First-principles data

| crystal | symmetry | system | functional | remark | result |
|---|---|---|---|---|---|
| Sc4Zr2Al2SiC | I4/mmm, tetragonal | - | r2SCAN | - | average volume per atom 21.0 Å³/atom |
| Mn7Co | R-3m, rhombohedral | - | LDA | - | calculated energy band gap 0.00 eV |
| LiGaO2 (lithium gallate) | P63/mmc, hexagonal | - | MACE-MPA-0 (machine-learned potential) | - | wavenumber of the lowest-lying optical phonon at the Brillouin zone centre (negative if imaginary) -196.0 cm⁻¹ |
| KBa2BiO5 | Immm | -0.5% biaxial strain in the (010) plane | LAK | - | calculated E_g (direct) 1.967 eV |
| C23H11F5Se2S2 | P-1 | - | PBEsol+D3 | - | CBM effective mass 3.49 m_0 |
| I2Br | C2 | - | rev-vdW-DF2 | - | calculated E_g (direct) 1.416 eV |
| CrAlF6 | P4/mmm, tetragonal | magnetic ordering: 120° spiral | PBEsol | - | maximum site-projected spin moment 2.276 μB; E − E(FM start) -43.89 meV per Cr atom |
| KLaSn2O6 | P4/mmm | +2.4% uniaxial strain along [100] | SCAN | - | energy relative to the unstrained structure 5.835 meV/atom; uniaxial stress (+ tensile, − compressive) 5.880 GPa |
| PbGeSi3 | Imm2, orthorhombic | - | vdW-DF2 | doubtful: it includes the strain energy of another functional's geometry | formation energy per atom 0.31 eV per atom |
| C40 tantalum disilicide | - | - | HSEsol | - | N(E) within ~0.2 eV of E_F 0.255 states/eV per atom |
| CaCu4In | F-43m | +2% biaxial strain in the (110) plane | PET-OMat-S (machine-learned potential) | - | energy relative to the unstrained structure 5.483 meV/atom; average in-plane stress (tensile positive) 2.662 GPa |
| P4SeO7 | P-1, triclinic | under 4 GPa pressure | r²SCAN+D3(BJ) | - | average volume per atom 13.1 Å³/atom |